Calculated properties

According to r2SCAN + spin-orbit coupling, Heusler Pd2ZrAl (remark: not checked against measurements; the phonons aren't converged; the lattice has imaginary phonons at 295 K in one or more functionals) has a ρλ at constant λ of 11.3 ×10⁻¹⁶ Ω m².

At the r2SCAN level, LuCuSb2 (P4/nmm, No. 129) (r2SCAN structure) shows a (ρ₀λ)_a, constant mean free path of 14.2 ×10⁻¹⁶ Ω m², a ρλ along the c axis at constant λ of 40.9 ×10⁻¹⁶ Ω m² and a resistivity × mean free path (constant MFP, based on direction-averaged conductivity) of 18.2 ×10⁻¹⁶ Ω m².

According to HSE06, Ba2Cd3Bi4 (Cmce, No. 64) (r2SCAN structure, axes a < c < b) (remark: without dispersion, so weakly bound layers or chains may lie too far apart) has a (ρ₀λ)_a, constant mean free path of 19.9 ×10⁻¹⁶ Ω m², a ρ₀λ product along b (constant mean free path approximation) of 145 ×10⁻¹⁶ Ω m², a ρλ along the c axis at constant λ of 65.3 ×10⁻¹⁶ Ω m² and a resistivity × mean free path (constant MFP, based on direction-averaged conductivity) of 41.4 ×10⁻¹⁶ Ω m².

According to r2SCAN, CaGe (Cmcm, No. 63) (r2SCAN structure, axes c < a < b) has a (ρ₀λ)_a, constant mean free path of 31.9 ×10⁻¹⁶ Ω m², a ρ₀λ product along b (constant mean free path approximation) of 54.4 ×10⁻¹⁶ Ω m², a ρλ along the c axis at constant λ of 20.0 ×10⁻¹⁶ Ω m² and a resistivity × mean free path (constant MFP, based on direction-averaged conductivity) of 30.1 ×10⁻¹⁶ Ω m².

At the PBEsol level, TiRuSi (Pnma, No. 62) (r2SCAN structure, axes b < a < c) shows a (ρ₀λ)_a, constant mean free path of 65.4 ×10⁻¹⁶ Ω m², a ρ₀λ product along b (constant mean free path approximation) of 46.4 ×10⁻¹⁶ Ω m², a ρλ along the c axis at constant λ of 45.7 ×10⁻¹⁶ Ω m² and a resistivity × mean free path (constant MFP, based on direction-averaged conductivity) of 51.1 ×10⁻¹⁶ Ω m².

According to r2SCAN + spin-orbit coupling, NbAu2 (P6/mmm, No. 191) (r2SCAN structure) (remark: the lattice has imaginary phonons at 295 K in one or more functionals) has a (ρ₀λ)_a, constant mean free path of 32.2 ×10⁻¹⁶ Ω m², a ρλ along the c axis at constant λ of 9.22 ×10⁻¹⁶ Ω m² and a resistivity × mean free path (constant MFP, based on direction-averaged conductivity) of 17.6 ×10⁻¹⁶ Ω m².

According to HSE06, Nb4CuSi (P4/mcc) (r2SCAN structure) has a (ρ₀λ)_a, constant mean free path of 18.8 ×10⁻¹⁶ Ω m², a ρλ along the c axis at constant λ of 9.27 ×10⁻¹⁶ Ω m² and a resistivity × mean free path (constant MFP, based on direction-averaged conductivity) of 14.0 ×10⁻¹⁶ Ω m².

At the r2SCAN + spin-orbit coupling level, Ag (remark: not checked against measurements) shows a ρλ at constant λ of 8.51 ×10⁻¹⁶ Ω m².

According to LAK, La2Ni2I (P-6m2, No. 187) (r2SCAN structure) (remark: without dispersion, so weakly bound layers or chains may lie too far apart) has a (ρ₀λ)_a, constant mean free path of 17.0 ×10⁻¹⁶ Ω m², a ρλ along the c axis at constant λ of 56.3 ×10⁻¹⁶ Ω m² and a resistivity × mean free path (constant MFP, based on direction-averaged conductivity) of 22.1 ×10⁻¹⁶ Ω m².

According to PBEsol, SrPd2Si2 (I4/mmm, No. 139) (r2SCAN structure) has a (ρ₀λ)_a, constant mean free path of 10.6 ×10⁻¹⁶ Ω m², a ρλ along the c axis at constant λ of 11.9 ×10⁻¹⁶ Ω m² and a resistivity × mean free path (constant MFP, based on direction-averaged conductivity) of 11.0 ×10⁻¹⁶ Ω m².

According to PBEsol, Na2PdH2 (I4/mmm, No. 139) (r2SCAN structure) has a (ρ₀λ)_a, constant mean free path of 36.8 ×10⁻¹⁶ Ω m², a ρλ along the c axis at constant λ of 535 ×10⁻¹⁶ Ω m² and a resistivity × mean free path (constant MFP, based on direction-averaged conductivity) of 53.3 ×10⁻¹⁶ Ω m².

According to LAK, PdAsSe (P213, No. 198) (r2SCAN structure) has a ρλ at constant λ of 18.7 ×10⁻¹⁶ Ω m².

At the HSE06 level, LuNiAl4 (Cmcm, No. 63) (r2SCAN structure, axes a < c < b) shows a (ρ₀λ)_a, constant mean free path of 11.7 ×10⁻¹⁶ Ω m², a ρ₀λ product along b (constant mean free path approximation) of 36.4 ×10⁻¹⁶ Ω m², a ρλ along the c axis at constant λ of 14.4 ×10⁻¹⁶ Ω m² and a resistivity × mean free path (constant MFP, based on direction-averaged conductivity) of 16.5 ×10⁻¹⁶ Ω m².

At the PBEsol level, LaZnGa (P63/mmc, No. 194) (r2SCAN structure) shows a (ρ₀λ)_a, constant mean free path of 24.7 ×10⁻¹⁶ Ω m², a ρλ along the c axis at constant λ of 45.0 ×10⁻¹⁶ Ω m² and a resistivity × mean free path (constant MFP, based on direction-averaged conductivity) of 29.1 ×10⁻¹⁶ Ω m².

At the r2SCAN level, L12 Pt3Sn (Pm-3m) (r2SCAN structure) (remark: the lattice has imaginary phonons at 295 K in one or more functionals) shows a ρλ at constant λ of 31.9 ×10⁻¹⁶ Ω m².

At the HSE06 level, Nb5Ge3B (P63/mcm, No. 193) (r2SCAN structure) shows a (ρ₀λ)_a, constant mean free path of 18.4 ×10⁻¹⁶ Ω m², a ρλ along the c axis at constant λ of 13.7 ×10⁻¹⁶ Ω m² and a resistivity × mean free path (constant MFP, based on direction-averaged conductivity) of 16.5 ×10⁻¹⁶ Ω m².